LDA run on CoAl3 (P63/mmc), (0001) surface, 3.7 Å film finished: calculated band gap = 0.00 eV
SOGGA run on ScCo4Al8 (Immm), Pb substituting for Al (next to 5 Al, 4 Co and 1 Sc), 1 in 16 (remark: doubtful: it includes the strain energy of another functional's geometry) finished: substitution energy = 1.72 eV